Computed values

Q: What does r²SCAN give for interstitial H at the (111) twin boundary in MnP-type NiSi (most stable site, one solute atom per 1.14 nm²)?
A: The nearest Ni neighbor distance of the H solute is 1.65 Å, the q_Bader of the H solute is -0.19 e and the Voronoi volume of the H solute is 9.3 Å3.